Computed values

wulfenite (lead molybdate) was studied in RPBE (remark: the highest polar mode's), where its ν_TO(Γ) equals 735 cm^-1. When Sn (Fd-3m) is measured, the zone-centre TO phonon is 6 THz, or 200 cm⁻¹ (α (diamond type)) and the zone-centre LO phonon is 197 cm⁻¹ (α, 300 K). Within BLYP, alpha-tin (Fd-3m) is found to have a ν_TO(Γ) of 158 cm^-1 and a zone-centre longitudinal optic mode frequency of 158 cm^-1. pyrope (Mg3Al2Si3O12) was studied in r2SCAN0 (remark: the highest polar mode's), where its ν_TO(Γ) equals 1008 cm^-1. In experiments on TlCl (Pm-3m), the zone-centre TO phonon is 63.7 cm⁻¹ (single crystal, 298 K). Within PET-OMat, harmonic, on a structure that the potential relaxed and DFT didn't, cubic thallium(I) chloride (Pm-3m) (remark: too near zero to be told from an imaginary frequency) is found to have a ν_TO(Γ) of 17.1 cm^-1. In the lab, SiC (F-43m) shows a zone-centre TO phonon of 794 cm⁻¹ (zincblende, 298 K). Within SCAN, 3C-silicon carbide is found to have a ν_TO(Γ) of 798 cm^-1. monoclinic zirconium trisulfide (P21/m) was studied in DFT (PBE) (remark: the highest polar mode's), where its ν_TO(Γ) equals 517 cm^-1. In experiments on YbS (Fm-3m), the zone-centre TO phonon is 203 cm⁻¹ (77 K, IR). Within DFT (PBE), rock-salt YbS (Fm-3m) is found to have a ν_TO(Γ) of 215 cm^-1. When BN (F-43m) is measured, the zone-centre TO phonon is 130.9 meV (zincblende). c-boron nitride was studied in PET-OMat, harmonic, on a structure that the potential relaxed and DFT didn't, where its ν_TO(Γ) equals 1010 cm^-1. Within revTPSS, δ-titanium nitride is found to have a ν_TO(Γ) of 545 cm^-1. perovskite potassium magnesium fluoride (Pm-3m) was studied in r2SCANh (remark: the highest polar mode's), where its ν_TO(Γ) equals 478 cm^-1. Within r2SCAN+rVV10, cubic neodymium zirconate (Fd-3m) (remark: the highest polar mode's) is found to have a ν_TO(Γ) of 503 cm^-1. Within PBE0, Sc3CrO6 (R-3) (remark: the highest polar mode's) is found to have a ν_TO(Γ) of 644 cm^-1. tetragonal zinc manganite (I41/amd) was studied in DFT (PBE) (remark: the highest polar mode's), where its ν_TO(Γ) equals 577 cm^-1. Experimentally, CdTe (F-43m) has a zone-centre TO phonon of 141 cm⁻¹ (300 K, neutron scattering). Within HSE06+D3, zinc-blende CdTe (F-43m) is found to have a ν_TO(Γ) of 150 cm^-1. Measurements on TlI (Pm-3m) find a zone-centre TO phonon of 53 cm⁻¹ (CsCl type, infrared absorption). CsCl-type thallium(I) iodide was studied in OFR2, where its ν_TO(Γ) equals 29.5 cm^-1. Measurements on EuTe (Fm-3m) find a zone-centre TO phonon of 102.3 cm⁻¹ (IR measurements). rock-salt europium telluride (Fm-3m) was studied in B3LYP, where its ν_TO(Γ) equals 91.6 cm^-1.